At the PET-MAD-S 1.6 (machine-learned potential) level, SrMoS3 (Pm-3m, No. 221) shows a Voigt–Reuss–Hill shear modulus of 26.08 GPa, a Hill Young's modulus EH of 71.15 GPa, an elastic constant C11 of 125.4 GPa, an elastic constant C12 of 67.99 GPa, an elastic constant C44 of 24.47 GPa and a Poisson's ratio from the Hill-averaged bulk and shear moduli of 0.364.

According to SevenNet-0 (machine-learned potential), SrAuO2 (Cmmm, No. 65) has a Voigt–Reuss–Hill shear modulus of 29.08 GPa, a Hill Young's modulus EH of 78.66 GPa, a Poisson's ratio from the Hill-averaged bulk and shear moduli of 0.353, a vL (polycrystal) of 3.979 km s⁻¹, a vt (polycrystal) of 1.898 km s⁻¹ and a Debye temperature from elastic constants of 250.7 K.

According to MACE-MPA-0 (machine-learned potential), AlB4As5 (Imm2, No. 44) has a Voigt–Reuss–Hill shear modulus of 57.77 GPa, a Hill Young's modulus EH of 150.0 GPa, a Poisson's ratio from the Hill-averaged bulk and shear moduli of 0.298, a Vickers hardness (empirical model) of 8.723 GPa, a vL (polycrystal) of 6.465 km s⁻¹ and a vt (polycrystal) of 3.466 km s⁻¹.

At the PET-MAD-S 1.6 (machine-learned potential) level, Sn6SiC (P3m1) shows a Voigt–Reuss–Hill shear modulus of 21.24 GPa, a Hill Young's modulus EH of 55.88 GPa, an elastic constant C11 of 73.59 GPa, an elastic constant C12 of 36.03 GPa, an elastic constant C13 of 33.36 GPa and an elastic constant C33 of 106.7 GPa.

According to PBEsol, NiAuCu2In8 (I4/mmm) has a Voigt–Reuss–Hill shear modulus of 32.71 GPa, a Hill Young's modulus EH of 86.08 GPa, an elastic constant C11 of 112.1 GPa, an elastic constant C12 of 62.78 GPa, an elastic constant C13 of 56.87 GPa and an elastic constant C33 of 123.9 GPa.

According to PET-OMat-S (machine-learned potential), FeN (I4/mmm, No. 139) has a Voigt–Reuss–Hill shear modulus of 116.9 GPa, a Hill Young's modulus EH of 297.1 GPa, a Poisson's ratio from the Hill-averaged bulk and shear moduli of 0.271, a vL (polycrystal) of 7.258 km s⁻¹, a vt (polycrystal) of 4.067 km s⁻¹ and a Debye temperature from elastic constants of 668.1 K.

According to SevenNet-0 (machine-learned potential), CsLi2Cl3 (P-4m2, No. 115) (constrained to the CsLi2Br3 lattice) has a Voigt–Reuss–Hill shear modulus of 4.26 GPa, a Hill Young's modulus EH of 9.89 GPa, an elastic constant C11 of 16.08 GPa, an elastic constant C12 of -4.10 GPa, an elastic constant C13 of 1.23 GPa and an elastic constant C33 of 15.49 GPa.

At the SevenNet-l3i5 (machine-learned potential) level, Lu3SbO3 (C2/m, No. 12) shows a Voigt–Reuss–Hill shear modulus of 29.50 GPa, a Hill Young's modulus EH of 79.54 GPa, a Poisson's ratio from the Hill-averaged bulk and shear moduli of 0.348, a vL (polycrystal) of 3.667 km s⁻¹, a vt (polycrystal) of 1.770 km s⁻¹ and a Debye temperature from elastic constants of 228.2 K.

At the MACE-MPA-0 (machine-learned potential) level, NiAs-type IrSn (P63/mmc, No. 194) shows a Voigt–Reuss–Hill shear modulus of 55.05 GPa, a Hill Young's modulus EH of 148.9 GPa, an elastic constant C11 of 194.7 GPa, an elastic constant C12 of 136.9 GPa, an elastic constant C13 of 140.4 GPa and an elastic constant C33 of 334.6 GPa.

At the MACE-MPA-0 (machine-learned potential) level, Ag7Cu (Fm-3m, No. 225) shows a Voigt–Reuss–Hill shear modulus of 27.86 GPa, a Hill Young's modulus EH of 75.49 GPa, an elastic constant C11 of 105.8 GPa, an elastic constant C12 of 76.93 GPa, an elastic constant C44 of 43.22 GPa and a Poisson's ratio from the Hill-averaged bulk and shear moduli of 0.355.

At the r2SCAN+D3(BJ) level, ZrPt2S3Se3 (P3m1) shows a Voigt–Reuss–Hill shear modulus of 32.82 GPa, a Hill Young's modulus EH of 79.47 GPa, an elastic constant C11 of 170.5 GPa, an elastic constant C12 of 43.70 GPa and an elastic constant C13 of 20.39 GPa.

According to MACE-MPA-0 (machine-learned potential), La2Ni4P3 (I-4m2, No. 119) has a Voigt–Reuss–Hill shear modulus of 50.81 GPa, a Hill Young's modulus EH of 133.8 GPa, an elastic constant C11 of 197.1 GPa, an elastic constant C12 of 83.93 GPa, an elastic constant C13 of 82.14 GPa and an elastic constant C33 of 202.6 GPa.

According to SevenNet-0 (machine-learned potential), Ni4Sn3In (Cm, No. 8) has a Voigt–Reuss–Hill shear modulus of 26.79 GPa, a Hill Young's modulus EH of 74.19 GPa, a Poisson's ratio from the Hill-averaged bulk and shear moduli of 0.385, a vL (polycrystal) of 4.128 km s⁻¹, a vt (polycrystal) of 1.788 km s⁻¹ and a Debye temperature from elastic constants of 231.7 K.

At the PBEsol level, Ag3TeS3F (R3m, No. 160) shows a Voigt–Reuss–Hill shear modulus of 5.66 GPa, a Hill Young's modulus EH of 16.25 GPa, an elastic constant C11 of 61.33 GPa, an elastic constant C12 of 34.86 GPa, an elastic constant C13 of 35.48 GPa and an elastic constant C33 of 44.63 GPa.

According to HSE06, Mn5SeTe4 (I-4m2) (on the lattice of Cd5SeTe4) has a Voigt–Reuss–Hill shear modulus of 14.42 GPa, a Hill Young's modulus EH of 37.44 GPa, an elastic constant C11 of 53.54 GPa, an elastic constant C12 of 15.34 GPa, an elastic constant C13 of 24.61 GPa and an elastic constant C33 of 42.91 GPa.

According to PET-OMat-S (machine-learned potential), Ca2Pt2Zn (Immm) has a Voigt–Reuss–Hill shear modulus of 33.08 GPa, a Hill Young's modulus EH of 86.97 GPa, a Poisson's ratio from the Hill-averaged bulk and shear moduli of 0.315, a vL (polycrystal) of 3.842 km s⁻¹, a vt (polycrystal) of 1.998 km s⁻¹ and a Debye temperature from elastic constants of 239.5 K.